{"compound": "La2YScO6", "space_group": "No. 146", "method": "rVV10", "remark": "doubtful: it includes the strain energy of another functional's geometry", "energy of mixing from LaScO3 and LaYO3 in the R-3 structure [meV/atom]": 5.510}